DFT results

When Ag2CdGeCl6 (R3, No. 146) is calculated with r2SCAN+rVV10, the in-plane electron effective mass m*ab is 1.1 m_0 and the electron effective mass along c is 0.69 m_0.
We ran r2SCAN+rVV10 on C6H8CdN10O2 (Fdd2) and found that its electron effective mass along c is 9.5 m_0, its effective electron mass in the b direction is 9.7 m_0 and its a-axis electron effective mass is 13 m_0.
We ran r2SCAN+rVV10 on TcBr2 (C2/m, No. 12) and found that its effective electron mass in the b direction is 0.43 m_0, its mn* at 8° to the bc-plane normal is 0.89 m_0 and its electron effective mass at 8° from the c axis is 1.5 m_0.
When Li2Ba4Cd3As6 (Cmcm, No. 63) is calculated with r2SCAN+rVV10, the a-axis electron effective mass is 0.41 m_0, the effective electron mass in the b direction is 0.58 m_0 and the electron effective mass along c is 0.72 m_0.
When Sr4MgV3O12 (I4/mmm) is calculated with r2SCAN+U, the in-plane electron effective mass m*ab is 1.8 m_0 and the electron effective mass along c is 0.77 m_0.
When RbNi4(PO4)3 (Pnnm, No. 58) is calculated with r2SCAN+U, the electron effective mass along c is 12 m_0 and the a-axis electron effective mass is 25 m_0.
When double perovskite Ca2LuNbO6 is calculated with r²SCAN, the effective electron mass in the b direction is 1.1 m_0, the mn* at 6° to the bc-plane normal is 1.3 m_0 and the electron effective mass at 6° from the c axis is 1.4 m_0.
When AgHfCl6 (C2/m, No. 12) is calculated with r2SCAN+rVV10, the electron effective mass at 10° from [10−1] is 5.4 m_0, the effective electron mass in the b direction is 17 m_0 and the electron effective mass at 15° from [101] is 49 m_0.
We ran r2SCAN+rVV10 on Rb3PbGe2Cl9 (P-3m1, No. 164) and found that its in-plane electron effective mass m*ab is 0.35 m_0 and its electron effective mass along c is 0.32 m_0.
We ran r2SCAN+rVV10 on C16H12BrMnN2O3S (P-1, No. 2) and found that its electron effective mass at 3° from the a axis is 6.8 m_0 and its electron effective mass at 6° from the normal to the ac plane is 29 m_0.
We ran r²SCAN on SrNiIO6 (C2, No. 5) and found that its mn* at 19° to the bc-plane normal is 2.2 m_0, its effective electron mass in the b direction is 4.5 m_0 and its electron effective mass at 19° from the c axis is 8.9 m_0.
We ran r2SCAN+rVV10 on Cs2RbPb2Cl7 (I4/mmm, No. 139) and found that its in-plane electron effective mass m*ab is 0.29 m_0 and its electron effective mass along c is 6.4 m_0.
When K4Pa3UN8 (R-3m, No. 166) is calculated with r²SCAN, the in-plane electron effective mass m*ab is 16 m_0 and the electron effective mass along c is 4.5 m_0.
When Cu4O(PO4)2 (P-1, No. 2) is calculated with r²SCAN, the me* (19° from c*) is 9.6 m_0, the electron effective mass at 17° from [1−10] is 11 m_0 and the electron effective mass at 20° from [110] is 17 m_0.
We ran r2SCAN+rVV10 on C14H11IN2S (P-1) and found that its me* (19° from c*) is 1.8 m_0, its electron effective mass at 7° from the a axis is 3.1 m_0 and its effective mass of electrons at an angle of 22° to the crystallographic b axis is 13 m_0.
When LiAcCl4 (I41/a, No. 88) is calculated with r2SCAN+rVV10, the in-plane electron effective mass m*ab is 8.9 m_0 and the electron effective mass along c is 11 m_0.
When TlIrTeO6 (Imma, No. 74) is calculated with r²SCAN, the a-axis electron effective mass is 0.31 m_0, the effective electron mass in the b direction is 2.7 m_0 and the electron effective mass along c is 3.2 m_0.
We ran r2SCAN+rVV10 on Rb3BrClF (P21/m, No. 11) and found that its electron effective mass at 4° from [101] is 0.42 m_0 and its conduction-band effective mass normal to that direction is 0.43 m_0.
When LaTeCl (Pnma) is calculated with r2SCAN+rVV10, the effective electron mass in the b direction is 0.44 m_0, the a-axis electron effective mass is 0.52 m_0 and the electron effective mass along c is 0.74 m_0.
When RbY2InS4 (P-6m2) is calculated with r2SCAN+rVV10, the in-plane electron effective mass m*ab is 0.61 m_0.
We ran r2SCAN+rVV10 on C4H6ON2S2 (P-1, No. 2) and found that its mn* at 12° to the bc-plane normal is 1.3 m_0, its effective mass of electrons at an angle of 8° to the crystallographic b axis is 2.5 m_0 and its me* (23° from c*) is 6.7 m_0.
We ran r²SCAN on Ca3Mn2N4 (Pnna, No. 52) and found that its effective electron mass in the b direction is 8.5 m_0, its electron effective mass along c is 11 m_0 and its a-axis electron effective mass is 16 m_0.
When Sr2InGaSe5 (Cmc21) is calculated with r2SCAN+rVV10, the a-axis electron effective mass is 0.18 m_0, the electron effective mass along c is 0.62 m_0 and the effective electron mass in the b direction is 1.6 m_0.
When Li2BaZrS4 (I-42m) is calculated with r²SCAN, the in-plane electron effective mass m*ab is 1.2 m_0 and the electron effective mass along c is 0.91 m_0.
When Na3RhH6 (Pnma, No. 62) is calculated with r²SCAN, the effective electron mass in the b direction is 0.43 m_0, the a-axis electron effective mass is 0.61 m_0 and the electron effective mass along c is 1.2 m_0.
We ran r2SCAN+U+rVV10 on NaFeI4 (I-4, No. 82) and found that its in-plane electron effective mass m*ab is 26 m_0.
We ran r2SCAN+U on K2InVF6 (P-1, No. 2) and found that its electron effective mass at 15° from the c axis is 11 m_0 and its electron effective mass at 15° from [1−10] is 15 m_0.
We ran r2SCAN+rVV10 on Tl6SBr4 (P4/mnc) and found that its in-plane electron effective mass m*ab is 0.42 m_0 and its electron effective mass along c is 0.28 m_0.
We ran r2SCAN+U on NiTcF6 (R-3, No. 148) and found that its in-plane electron effective mass m*ab is 11 m_0 and its electron effective mass along c is 40 m_0.
When Na2CdPt2O6 (C2/m, No. 12) is calculated with r²SCAN, the effective electron mass in the b direction is 1.3 m_0, the electron effective mass at 15° from the a axis is 1.5 m_0 and the me* (15° from c*) is 3.1 m_0.
When CsGdO2 (P63/mmc, No. 194) is calculated with r²SCAN, the in-plane electron effective mass m*ab is 0.43 m_0 and the electron effective mass along c is 0.77 m_0.
We ran r2SCAN+U+rVV10 on InAlVCl6 (P-31c, No. 163) and found that its in-plane electron effective mass m*ab is 1.8 m_0 and its electron effective mass along c is 0.90 m_0.